Relaxed structures from a DFT study of the reaction O-H* + Co(iPr-amd)2 → O-Co(iPr-amd)* + HiPr-amd (first ligand exchange; iPr-amd = N,N'-diisopropylacetamidinato) on hydroxylated α-Al2O3(0001), with 15.3 bridging OH per nm²

They can include metastable forms and reference structures, such as a clean host or a free molecule. Learned potentials proposed many of the starting structures, and made any amorphous part.

A molecule (C16CoH34N4, net moment 3 μB), relaxed in r2SCAN+rVV10:
55
C16CoH34N4
Co -0.03 0.014 0.04
C -3.264 1.475 0.618
C -2.398 2.237 -0.375
C -2.975 2.138 -1.788
N -1.06 1.694 -0.318
C 0.036 2.312 -0.747
C 0.095 3.725 -1.249
N 1.089 1.504 -0.685
C 2.447 1.909 -0.97
C 3.195 0.721 -1.561
C 3.14 2.408 0.299
H -3.277 0.413 0.356
H -4.29 1.846 0.612
H -2.862 1.566 1.628
H -2.392 3.296 -0.076
H -3.993 2.533 -1.829
H -2.363 2.69 -2.504
H -2.997 1.091 -2.101
H 0.314 3.733 -2.319
H -0.844 4.249 -1.089
H 0.894 4.277 -0.753
H 2.451 2.722 -1.711
H 4.236 0.973 -1.771
H 3.176 -0.112 -0.853
H 2.72 0.387 -2.484
H 3.155 1.608 1.044
H 4.169 2.713 0.097
H 2.606 3.256 0.732
C 0.252 0.045 3.627
C 0.543 -1.304 2.982
C 2.023 -1.661 3.115
N 0.144 -1.237 1.595
C -0.089 -2.288 0.815
C -0.111 -3.718 1.271
N -0.293 -1.909 -0.442
C -0.682 -2.799 -1.511
C -2.206 -2.878 -1.62
C -0.075 -2.289 -2.813
H 0.539 0.048 4.68
H 0.814 0.828 3.111
H -0.809 0.287 3.549
H -0.048 -2.066 3.512
H 2.237 -2.632 2.665
H 2.628 -0.911 2.599
H 2.331 -1.693 4.163
H -1.019 -4.216 0.927
H 0.735 -4.26 0.844
H -0.056 -3.797 2.354
H -0.293 -3.81 -1.323
H -2.513 -3.545 -2.43
H -2.609 -1.882 -1.818
H -2.649 -3.238 -0.689
H -0.424 -1.271 -3.005
H 1.013 -2.264 -2.746
H -0.362 -2.919 -3.657

A slab (Al49C16CoH55N4O84, net moment 1 μB), relaxed in r2SCAN+rVV10 with the first 35 atoms held:
209
Lattice="12.5758 0 0 -6.2879 10.891 0 0 0 27.5" pbc="T T F"
Al 0.001 0 6
Al 8.085 1.556 6
Al 3.594 3.112 6
Al -0.897 4.668 6
Al 7.187 6.224 6
Al 2.696 7.78 6
Al -1.796 9.335 6
O 11.002 0.59 6.137
O 1.299 1.069 6.137
O 3.871 1.453 6.137
O 6.511 2.146 6.137
O 9.383 2.625 6.137
O -0.621 3.009 6.137
O 2.019 3.702 6.137
O 4.892 4.181 6.137
O 7.464 4.565 6.137
O -2.472 5.258 6.137
O 0.401 5.737 6.137
O 2.972 6.121 6.137
O 5.612 6.814 6.137
O -4.091 7.293 6.137
O -1.519 7.677 6.137
O 1.121 8.369 6.137
O 3.994 8.848 6.137
O 6.565 9.233 6.137
O -3.37 9.925 6.137
O -0.498 10.404 6.137
O 2.074 10.789 6.137
Al 5.391 1.038 7.002
Al 0.899 2.594 7.002
Al 8.984 4.149 7.002
Al 4.492 5.705 7.002
Al 0.001 7.261 7.002
Al -4.491 8.817 7.002
Al 3.594 10.373 7.002
Al 2.696 0.519 7.281
Al 10.78 2.075 7.281
Al 6.289 3.631 7.281
Al 1.797 5.187 7.281
Al -2.694 6.743 7.28
Al 5.39 8.299 7.28
Al 0.899 9.854 7.281
O 4.275 0.066 8.282
O 6.788 0.56 8.28
O 9.597 0.933 8.28
O -0.215 1.622 8.28
O 2.298 2.116 8.28
O 5.107 2.489 8.281
O 7.867 3.176 8.283
O 10.382 3.67 8.278
O 0.616 4.044 8.279
O 3.377 4.732 8.281
O 5.89 5.226 8.278
O 8.699 5.599 8.279
O -1.114 6.288 8.279
O 1.399 6.782 8.276
O 4.207 7.155 8.279
O 6.97 7.845 8.279
O -3.093 8.339 8.277
O -0.283 8.713 8.275
O 2.479 9.402 8.277
O 4.993 9.895 8.276
O -4.774 10.269 8.278
Al 0.001 -0.001 9.148
Al -0.896 4.666 9.148
Al 7.187 6.222 9.15
Al 2.695 7.779 9.148
Al -1.794 9.333 9.15
Al 8.086 1.553 9.156
Al 3.596 3.111 9.153
Al 5.388 1.038 9.613
Al 0.898 2.596 9.612
Al 8.979 4.148 9.611
Al 4.486 5.707 9.612
Al 0 7.26 9.61
Al -4.493 8.819 9.61
Al 3.589 10.374 9.61
O 8.356 0.121 10.462
O 11.188 0.478 10.464
O 1.113 0.967 10.467
O 3.871 1.679 10.468
O 6.691 2.032 10.479
O 9.192 2.52 10.468
O -0.621 3.232 10.465
O 2.202 3.591 10.476
O 4.706 4.079 10.47
O 7.463 4.786 10.468
O -2.29 5.144 10.464
O 0.216 5.629 10.464
O 2.965 6.342 10.463
O 5.798 6.699 10.466
O 8.297 7.187 10.461
O -1.521 7.901 10.453
O 1.304 8.258 10.459
O 3.809 8.744 10.456
O 6.566 9.456 10.462
O -3.188 9.815 10.47
O -0.686 10.299 10.468
Al 2.696 0.519 11.387
Al 10.778 2.074 11.382
Al 6.29 3.629 11.39
Al 1.797 5.188 11.404
Al -2.693 6.742 11.374
Al 5.391 8.296 11.382
Al 0.896 9.848 11.393
Al 12.553 0.021 11.717
Al 8.059 1.567 11.733
Al 3.571 3.137 11.723
Al -0.919 4.687 11.715
Al 7.166 6.244 11.721
Al 2.674 7.797 11.714
Al -1.813 9.354 11.721
O 9.613 1.095 12.549
O 4.218 7.321 12.546
O 6.942 0.434 12.624
O -0.425 1.54 12.633
O 2.449 2.001 12.617
O 5.109 2.663 12.582
O 7.664 3.091 12.644
O -2.048 3.558 12.605
O 0.614 4.218 12.583
O 3.169 4.654 12.638
O 6.049 5.109 12.622
O 8.708 5.77 12.573
O -1.315 6.22 12.605
O 1.538 6.68 12.601
H -0.563 6.838 12.63
O 6.766 7.765 12.629
O -2.942 8.216 12.592
O -0.279 8.881 12.572
O 2.282 9.323 12.606
O 5.147 9.775 12.605
H 3.028 9.946 12.595
O -4.772 10.442 12.577
O -2.218 10.879 12.631
H 4.836 0.589 12.65
H 0.325 2.159 12.658
H 8.424 3.7 12.659
H 3.908 5.285 12.655
H 7.52 8.379 12.653
H 7.309 0.097 13.448
H 2.864 1.706 13.431
H -1.663 3.27 13.436
H 6.477 4.822 13.433
H -2.54 7.937 13.418
H 5.55 9.476 13.425
H 9.806 1.294 13.463
H 5.252 2.992 13.469
H 0.769 4.515 13.481
H 8.859 6.068 13.47
H 1.843 6.493 13.493
H 4.369 7.559 13.459
H -0.126 9.077 13.501
H -4.65 10.748 13.475
H -1.48 5.391 14.646
H -3.082 9.654 14.608
H 3.519 10.066 14.61
H 8.392 1.213 15.124
H 4.896 1.284 15.126
H 4.433 6.417 15.105
H 10.699 0.556 15.272
H 6.547 1.894 15.253
H 4.407 8.175 15.363
H -3.018 8.156 15.544
C 3.651 10.69 15.491
C -3.187 9.234 15.608
H -0.917 4.108 15.737
C -1.569 4.983 15.654
C 5.79 1.29 15.751
H -2.596 4.629 15.794
C 8.625 0.449 15.884
C 4.537 7.208 15.852
N 1.253 10.364 15.905
C -0.021 10.767 15.939
H -4.215 9.383 15.954
N -0.82 9.726 16.111
H 5.553 7.164 16.252
Co 0.691 8.517 16.264
H 4.031 10.076 16.306
H 2.411 4.461 16.424
N 2.143 7.183 16.442
N 0.018 6.745 16.465
H 3.862 0.069 16.571
C 1.237 6.236 16.644
H -1.998 6.835 16.561
C -2.194 9.888 16.559
H 5.542 1.761 16.706
C -1.245 6.057 16.695
H 0.724 4.157 16.844
C 1.567 4.816 17.017
C 3.498 7.027 16.952
C 8.768 1.162 17.231
H 9.593 1.879 17.201
H 3.618 6.005 17.33
H 7.859 1.701 17.503
H 3.484 8.991 17.866
H 8.975 0.43 18.015
C -2.341 9.382 17.993
H 1.843 4.741 18.072
C -1.403 5.544 18.129
C 3.711 7.962 18.142
H -2.088 8.324 18.055
H -0.776 4.675 18.328
H -2.44 5.249 18.308
H -3.366 9.513 18.346
H 4.74 7.913 18.505
H -1.669 9.924 18.662
H -1.139 6.323 18.848
H 3.04 7.689 18.96

A slab (Al49C16CoH55N4O84, net moment 1 μB), relaxed in r2SCAN+rVV10 with the first 35 atoms held:
209
Lattice="12.5758 0 0 -6.2879 10.891 0 0 0 27.5" pbc="T T F"
Al 0.001 0 6
Al 8.085 1.556 6
Al 3.594 3.112 6
Al -0.897 4.668 6
Al 7.187 6.224 6
Al 2.696 7.78 6
Al -1.796 9.335 6
O 11.002 0.59 6.137
O 1.299 1.069 6.137
O 3.871 1.453 6.137
O 6.511 2.146 6.137
O 9.383 2.625 6.137
O -0.621 3.009 6.137
O 2.019 3.702 6.137
O 4.892 4.181 6.137
O 7.464 4.565 6.137
O -2.472 5.258 6.137
O 0.401 5.737 6.137
O 2.972 6.121 6.137
O 5.612 6.814 6.137
O -4.091 7.293 6.137
O -1.519 7.677 6.137
O 1.121 8.369 6.137
O 3.994 8.848 6.137
O 6.565 9.233 6.137
O -3.37 9.925 6.137
O -0.498 10.404 6.137
O 2.074 10.789 6.137
Al 5.391 1.038 7.002
Al 0.899 2.594 7.002
Al 8.984 4.149 7.002
Al 4.492 5.705 7.002
Al 0.001 7.261 7.002
Al -4.491 8.817 7.002
Al 3.594 10.373 7.002
Al 2.696 0.519 7.282
Al 10.78 2.075 7.28
Al 6.288 3.631 7.281
Al 1.797 5.187 7.281
Al -2.694 6.743 7.28
Al 5.39 8.298 7.281
Al 0.899 9.854 7.28
O 4.275 0.066 8.283
O 6.788 0.559 8.279
O 9.599 0.933 8.278
O -0.215 1.621 8.282
O 2.298 2.116 8.282
O 5.106 2.489 8.281
O 7.868 3.176 8.281
O 10.383 3.67 8.277
O 0.616 4.043 8.279
O 3.376 4.732 8.283
O 5.89 5.226 8.277
O 8.698 5.6 8.277
O -1.114 6.288 8.278
O 1.399 6.782 8.274
O 4.207 7.155 8.279
O 6.969 7.846 8.279
O -3.094 8.34 8.277
O -0.284 8.713 8.276
O 2.479 9.401 8.278
O 4.993 9.895 8.278
O -4.774 10.27 8.28
Al -0.895 4.667 9.146
Al 7.186 6.223 9.147
Al 2.693 7.778 9.149
Al 0.002 -0.001 9.151
Al 8.087 1.553 9.151
Al 3.595 3.111 9.154
Al -1.795 9.332 9.153
Al 5.387 1.038 9.612
Al 0.899 2.595 9.613
Al 8.98 4.148 9.609
Al 4.485 5.707 9.613
Al -0.001 7.26 9.61
Al -4.492 8.819 9.611
Al 3.591 10.372 9.609
O 8.36 0.123 10.46
O 11.186 0.479 10.47
O 1.113 0.966 10.471
O 3.87 1.677 10.469
O 6.692 2.034 10.471
O 9.195 2.519 10.465
O -0.619 3.231 10.466
O 2.197 3.589 10.483
O 4.705 4.077 10.469
O 7.463 4.787 10.463
O -2.291 5.145 10.461
O 0.217 5.63 10.463
O 2.964 6.34 10.465
O 5.799 6.701 10.463
O 8.298 7.189 10.462
O -1.523 7.901 10.453
O 1.307 8.257 10.456
O 3.809 8.741 10.458
O 6.566 9.458 10.464
O -3.187 9.814 10.474
O -0.687 10.298 10.468
Al 2.698 0.516 11.389
Al 10.778 2.072 11.384
Al 6.29 3.63 11.385
Al 1.794 5.188 11.412
Al -2.693 6.744 11.378
Al 5.391 8.299 11.382
Al 0.897 9.85 11.378
Al 12.555 0.021 11.724
Al 8.059 1.573 11.724
Al 3.571 3.133 11.726
Al -0.92 4.685 11.707
Al 7.164 6.246 11.715
Al 2.673 7.797 11.717
Al -1.812 9.352 11.73
O 4.221 7.321 12.541
O 6.929 0.442 12.603
O 9.601 1.098 12.573
O -0.424 1.542 12.639
O 2.453 1.996 12.624
O 5.113 2.658 12.577
O 7.664 3.096 12.634
O -2.052 3.553 12.591
O 0.603 4.239 12.61
O 3.175 4.652 12.634
O 6.048 5.11 12.615
H 3.915 5.283 12.63
O 8.701 5.775 12.572
O -1.316 6.214 12.599
O 1.551 6.68 12.618
H -0.562 6.828 12.631
O 6.762 7.763 12.629
O -2.931 8.216 12.608
O -0.266 8.876 12.552
O 2.274 9.331 12.598
O 5.139 9.779 12.599
H 3.026 9.947 12.616
O -4.77 10.437 12.58
O -2.218 10.875 12.64
H 4.835 0.586 12.657
H 0.325 2.162 12.666
H 8.42 3.709 12.652
H 7.513 8.381 12.66
H 7.315 0.106 13.416
H 2.882 1.694 13.428
H -1.659 3.278 13.422
H 6.478 4.821 13.425
H -2.521 7.935 13.431
H 5.505 9.482 13.435
H 9.761 1.375 13.474
H 5.285 2.948 13.472
H 0.677 4.657 13.473
H 8.82 6.1 13.465
H 1.877 6.472 13.502
H 4.417 7.465 13.465
H -0.047 8.962 13.482
H -4.632 10.74 13.477
H -2.078 5.473 14.552
H 3.263 8.951 14.658
H 4.622 5.754 14.779
H -3.459 8.969 15.025
H 8.071 0.049 15.195
H -0.563 3.563 15.168
H 2.941 3.676 15.218
H 4.078 10.421 15.207
H 1.319 2.994 15.312
H 9.671 4.093 15.305
H 4.572 0.006 15.429
H -3.41 7.251 15.426
C -2.19 4.903 15.474
H 4.734 7.391 15.45
C 3.405 9.614 15.509
H 6.196 0.681 15.558
C 4.708 6.33 15.702
C 2.028 3.652 15.814
C -3.474 8.253 15.85
C -0.843 4.344 15.893
C 1.479 5.048 15.924
N 0.188 5.378 15.867
C 2.07 10.184 15.944
C 5.485 0.002 16.026
N 2.234 6.136 16.035
N 1.034 9.159 15.993
Co 0.61 7.264 16.132
C -0.255 9.493 16.094
H 5.665 6.087 16.171
N -1.008 8.407 16.207
H -2.59 5.543 16.257
H 3.875 9.073 16.328
H -4.439 8.339 16.357
C 3.558 5.999 16.647
H 2.252 3.224 16.794
C -2.33 8.522 16.822
H 3.691 4.947 16.925
H 5.254 0.393 17.02
H 9.309 0.748 17.239
H -2.455 9.556 17.165
C 8.509 0.005 17.29
H 10.837 2.941 17.282
C -0.942 3.689 17.271
H 7.593 0.512 17.595
H -0.012 3.199 17.56
H -2.179 6.606 17.834
H 3.348 7.839 17.775
C 3.603 6.794 17.949
H -1.173 4.446 18.024
C -2.388 7.649 18.073
H 2.478 10.168 18.063
H 4.596 6.747 18.402
H -3.371 7.707 18.544
H 2.877 6.396 18.661
H -1.636 7.975 18.794

A slab (Al49C16CoH55N4O84, net moment 1 μB), relaxed in r2SCAN+rVV10 with the first 35 atoms held:
209
Lattice="12.5758 0 0 -6.2879 10.891 0 0 0 27.5" pbc="T T F"
Al 0.001 0 6
Al 8.085 1.556 6
Al 3.594 3.112 6
Al -0.897 4.668 6
Al 7.187 6.224 6
Al 2.696 7.78 6
Al -1.796 9.335 6
O 11.002 0.59 6.137
O 1.299 1.069 6.137
O 3.871 1.453 6.137
O 6.511 2.146 6.137
O 9.383 2.625 6.137
O -0.621 3.009 6.137
O 2.019 3.702 6.137
O 4.892 4.181 6.137
O 7.464 4.565 6.137
O -2.472 5.258 6.137
O 0.401 5.737 6.137
O 2.972 6.121 6.137
O 5.612 6.814 6.137
O -4.091 7.293 6.137
O -1.519 7.677 6.137
O 1.121 8.369 6.137
O 3.994 8.848 6.137
O 6.565 9.233 6.137
O -3.37 9.925 6.137
O -0.498 10.404 6.137
O 2.074 10.789 6.137
Al 5.391 1.038 7.002
Al 0.899 2.594 7.002
Al 8.984 4.149 7.002
Al 4.492 5.705 7.002
Al 0.001 7.261 7.002
Al -4.491 8.817 7.002
Al 3.594 10.373 7.002
Al 2.695 0.519 7.28
Al 10.78 2.075 7.281
Al 6.289 3.631 7.28
Al 1.797 5.187 7.281
Al -2.694 6.743 7.28
Al 5.389 8.298 7.282
Al 0.9 9.854 7.281
O 4.274 0.065 8.278
O 6.789 0.559 8.277
O 9.599 0.933 8.279
O -0.216 1.621 8.283
O 2.297 2.114 8.277
O 5.106 2.488 8.277
O 7.87 3.177 8.279
O 10.383 3.671 8.28
O 0.615 4.044 8.28
O 3.377 4.733 8.278
O 5.891 5.227 8.276
O 8.701 5.601 8.278
O -1.114 6.288 8.28
O 1.398 6.782 8.277
O 4.208 7.156 8.28
O 6.97 7.846 8.281
O -3.094 8.339 8.277
O -0.284 8.712 8.277
O 2.48 9.4 8.282
O 4.992 9.894 8.281
O -4.776 10.268 8.281
Al 8.088 1.554 9.149
Al 3.594 3.111 9.146
Al 7.186 6.222 9.147
Al -1.796 9.334 9.146
Al 0 -0.001 9.156
Al -0.895 4.667 9.152
Al 2.695 7.777 9.158
Al 5.388 1.038 9.608
Al 0.897 2.593 9.612
Al 8.983 4.15 9.609
Al 4.487 5.709 9.612
Al 0 7.262 9.61
Al -4.498 8.819 9.612
Al 3.592 10.369 9.615
O 8.36 0.122 10.462
O 11.186 0.479 10.472
O 1.111 0.964 10.471
O 3.869 1.674 10.46
O 6.696 2.035 10.463
O 9.197 2.524 10.466
O -0.619 3.232 10.471
O 2.203 3.588 10.465
O 4.708 4.073 10.456
O 7.465 4.788 10.459
O -2.285 5.144 10.471
O 0.214 5.632 10.468
O 2.965 6.342 10.46
O 5.799 6.702 10.467
O 8.299 7.188 10.464
O -1.526 7.899 10.455
O 1.307 8.255 10.464
O 3.806 8.74 10.474
O 6.562 9.455 10.473
O -3.19 9.813 10.469
O -0.687 10.3 10.459
Al 2.696 0.518 11.387
Al 10.779 2.076 11.387
Al 6.289 3.63 11.377
Al 1.801 5.187 11.392
Al -2.692 6.741 11.378
Al 5.385 8.294 11.405
Al 0.899 9.849 11.378
Al 12.553 0.018 11.73
Al 8.06 1.575 11.72
Al 3.575 3.13 11.71
Al -0.91 4.688 11.725
Al 7.167 6.243 11.711
Al 2.674 7.792 11.739
Al -1.819 9.355 11.714
O -0.278 8.867 12.537
O 6.926 0.446 12.599
H 4.828 0.596 12.641
O 9.603 1.112 12.564
O -0.42 1.543 12.64
O 2.45 2 12.605
O 5.116 2.654 12.557
O 7.66 3.098 12.63
O -2.034 3.561 12.624
H 8.415 3.71 12.65
O 0.628 4.219 12.586
O 3.18 4.654 12.605
O 6.042 5.11 12.599
H 3.923 5.281 12.631
O 8.712 5.765 12.559
O -1.312 6.221 12.624
O 1.545 6.666 12.613
H -0.556 6.835 12.625
O 4.219 7.324 12.565
O 6.774 7.766 12.63
O -2.943 8.223 12.61
H 7.523 8.387 12.638
O 2.266 9.326 12.625
O 5.128 9.785 12.606
H 3.032 9.925 12.636
O -4.768 10.435 12.577
O -2.216 10.874 12.631
H 0.335 2.157 12.655
H 7.286 0.169 13.444
H 2.853 1.724 13.432
H -1.61 3.251 13.429
H 6.442 4.806 13.417
H -2.536 7.934 13.43
H -0.103 9.104 13.446
H 9.755 1.379 13.47
H 5.297 2.882 13.468
H 0.834 4.524 13.472
H 8.868 6.016 13.469
H 1.874 6.421 13.487
H 4.386 7.352 13.513
H 5.442 9.489 13.462
H -4.605 10.716 13.477
H 3.506 3.649 14.639
H 7.028 6.558 14.605
H -1.191 5.537 14.781
H 2.861 10.623 14.818
H 0.957 9.356 14.926
H -0.708 9.992 15.147
H 1.13 3.277 15.298
H 6.673 8.558 15.316
H 10.703 0.298 15.417
H 5.225 4.914 15.409
H -1.072 7.696 15.369
H 7.55 5.081 15.45
H 3.217 2.153 15.572
C 3.222 3.247 15.611
C 7.021 6.034 15.562
C 0.118 9.452 15.621
C 9.665 0.102 15.704
H -0.696 4.109 15.702
C -0.765 5.194 15.732
N 1.755 5.208 15.828
N 4.602 6.801 15.812
C 0.581 5.829 15.922
H 9.216 1.051 16.015
C 1.842 3.757 15.986
C 5.586 5.745 16.02
Co 2.696 6.925 16.084
N 0.776 7.13 16.129
C -0.334 8.071 16.094
C 4.765 8.095 16.15
C 6.071 8.837 16.182
H 5.905 9.91 16.16
H 7.576 6.625 16.293
H 3.954 3.541 16.363
N 3.574 8.613 16.366
H -1.453 5.472 16.531
H 0.452 10.065 16.458
C 3.273 9.959 16.825
H 6.647 8.6 17.08
H 2.222 9.907 17.111
C 1.496 3.34 17.417
H -1.838 8.906 17.419
H 1.567 2.256 17.534
C 5.58 5.306 17.484
C -1.013 8.19 17.459
H 6.2 4.418 17.634
H 0.488 3.651 17.697
H 4.563 5.089 17.818
H -1.404 7.233 17.806
H 5.074 10.598 17.916
H 2.197 3.809 18.113
H 5.975 6.108 18.116
C 4.021 10.377 18.093
H -0.286 8.542 18.195
H 9.851 0.389 18.504
H 3.958 9.591 18.847

A slab (Al49C16CoH55N4O84, net moment 3 μB), relaxed in r2SCAN+rVV10 with the first 35 atoms held:
209
Lattice="12.5758 0 0 -6.2879 10.891 0 0 0 27.5" pbc="T T F"
Al 0.001 0 6
Al 8.085 1.556 6
Al 3.594 3.112 6
Al -0.897 4.668 6
Al 7.187 6.224 6
Al 2.696 7.78 6
Al -1.796 9.335 6
O 11.002 0.59 6.137
O 1.299 1.069 6.137
O 3.871 1.453 6.137
O 6.511 2.146 6.137
O 9.383 2.625 6.137
O -0.621 3.009 6.137
O 2.019 3.702 6.137
O 4.892 4.181 6.137
O 7.464 4.565 6.137
O -2.472 5.258 6.137
O 0.401 5.737 6.137
O 2.972 6.121 6.137
O 5.612 6.814 6.137
O -4.091 7.293 6.137
O -1.519 7.677 6.137
O 1.121 8.369 6.137
O 3.994 8.848 6.137
O 6.565 9.233 6.137
O -3.37 9.925 6.137
O -0.498 10.404 6.137
O 2.074 10.788 6.137
Al 5.39 1.038 7.002
Al 0.899 2.594 7.002
Al 8.984 4.149 7.002
Al 4.492 5.705 7.002
Al 0.001 7.261 7.002
Al -4.49 8.817 7.002
Al 3.594 10.373 7.002
Al 2.695 0.519 7.28
Al 10.78 2.075 7.281
Al 6.289 3.632 7.28
Al 1.797 5.187 7.282
Al -2.694 6.742 7.281
Al 5.39 8.298 7.281
Al 0.899 9.854 7.28
O 4.274 0.066 8.279
O 6.789 0.56 8.276
O 9.598 0.933 8.278
O -0.216 1.621 8.281
O 2.297 2.116 8.279
O 5.106 2.489 8.278
O 7.869 3.178 8.28
O 10.383 3.671 8.279
O 0.615 4.044 8.28
O 3.376 4.733 8.282
O 5.89 5.227 8.278
O 8.699 5.601 8.279
O -1.114 6.288 8.281
O 1.399 6.782 8.278
O 4.207 7.155 8.281
O 6.969 7.845 8.282
O -3.093 8.338 8.278
O -0.283 8.712 8.277
O 2.479 9.4 8.28
O 4.993 9.894 8.278
O -4.775 10.268 8.279
Al 0.001 -0.001 9.15
Al 8.087 1.555 9.148
Al -1.793 9.333 9.147
Al 3.594 3.111 9.151
Al -0.896 4.666 9.155
Al 7.187 6.221 9.152
Al 2.694 7.778 9.153
Al 5.389 1.039 9.607
Al 0.897 2.597 9.612
Al 8.982 4.151 9.611
Al 4.484 5.708 9.614
Al -0.001 7.258 9.613
Al -4.494 8.816 9.611
Al 3.591 10.371 9.61
O 8.36 0.121 10.461
O 11.186 0.477 10.467
O 1.113 0.965 10.465
O 3.871 1.677 10.46
O 6.696 2.034 10.464
O 9.196 2.519 10.462
O -0.621 3.231 10.465
O 2.2 3.586 10.478
O 4.708 4.077 10.465
O 7.463 4.788 10.463
O -2.288 5.145 10.468
O 0.214 5.63 10.472
O 2.965 6.343 10.469
O 5.795 6.699 10.472
O 8.297 7.188 10.466
O -1.521 7.9 10.46
O 1.305 8.258 10.463
O 3.807 8.743 10.465
O 6.565 9.456 10.466
O -3.188 9.813 10.466
O -0.686 10.302 10.46
Al 2.697 0.517 11.373
Al 10.778 2.073 11.382
Al 6.293 3.63 11.379
Al 1.792 5.185 11.415
Al -2.693 6.739 11.386
Al 5.389 8.297 11.387
Al 0.899 9.852 11.377
Al 12.555 0.021 11.721
Al 8.062 1.574 11.719
Al 3.577 3.135 11.719
Al -0.918 4.684 11.729
Al 7.165 6.246 11.725
Al 2.669 7.793 11.726
Al -1.818 9.351 11.716
O 6.938 0.444 12.61
H 4.84 0.588 12.635
O 9.603 1.097 12.568
O -0.423 1.543 12.625
O 2.473 1.989 12.627
H 0.315 2.176 12.641
O 5.123 2.651 12.557
O 7.667 3.097 12.627
O 10.521 3.551 12.599
H 8.426 3.705 12.645
O 0.615 4.217 12.595
O 3.175 4.655 12.618
O 6.053 5.106 12.628
H 3.91 5.291 12.641
O 8.706 5.77 12.57
O -1.321 6.209 12.629
O 1.542 6.675 12.617
H -0.558 6.814 12.65
O 4.218 7.323 12.562
O 6.765 7.767 12.633
O -2.942 8.222 12.605
O -0.272 8.888 12.554
O 2.275 9.325 12.62
O 5.142 9.781 12.612
H 3.029 9.94 12.638
O -4.766 10.441 12.572
O -2.212 10.876 12.627
H 7.519 8.381 12.652
H 7.343 0.151 13.43
H 2.944 1.624 13.382
H -1.669 3.258 13.428
H 6.509 4.792 13.414
H -2.546 7.933 13.43
H 5.533 9.487 13.438
H 9.766 1.369 13.471
H 5.317 2.895 13.461
H 0.758 4.491 13.508
H 8.868 6.039 13.474
H 1.837 6.452 13.508
H 4.371 7.589 13.468
H -0.118 9.176 13.453
H -4.617 10.732 13.471
H 1.167 2.524 14.701
H 2.964 8.518 14.824
H 3.494 3.061 14.886
H 4.517 4.504 14.944
H -0.779 8.16 14.975
H -2.318 6.17 15.111
H -1.073 3.67 15.154
H 4.495 6.547 15.221
H -2.183 9.24 15.164
H -3.738 7.209 15.427
H -1.036 1.922 15.521
C 3.748 3.941 15.472
C 0.884 2.925 15.684
C 2.532 4.787 15.678
C -1.408 8.686 15.7
C -0.637 2.9 15.796
N 1.283 4.323 15.758
C 3.455 8.344 15.784
H 4.358 8.959 15.838
N 2.556 6.108 15.876
C -2.9 6.675 15.89
C 3.785 6.871 15.999
H -0.78 9.397 16.24
H 4.148 3.618 16.437
H -3.306 5.913 16.559
C -1.986 7.643 16.647
H 2.772 8.68 16.57
H 1.034 1.046 16.746
H 2.565 1.919 16.675
C 1.487 2.041 16.777
H -0.942 3.137 16.82
Co 0.788 5.93 16.819
N -0.887 6.924 17.25
C 4.451 6.674 17.361
H 5.374 7.255 17.43
H -2.578 8.153 17.419
H 4.692 5.626 17.546
H 1.283 2.475 17.759
H 3.771 7.01 18.148
C -0.821 6.573 18.528
N 0.288 5.88 18.775
H 2.344 4.292 19.243
H -2.816 6.456 19.297
H -0.018 3.278 19.497
C -1.865 6.931 19.546
H -2.035 8.009 19.551
C 0.603 5.271 20.049
H 2.682 5.866 19.969
C 2.092 4.955 20.076
C -0.222 4.005 20.286
H -1.292 4.22 20.273
H -1.576 6.621 20.547
H 0.396 5.978 20.867
H 2.374 4.462 21.008
H 0.025 3.549 21.248
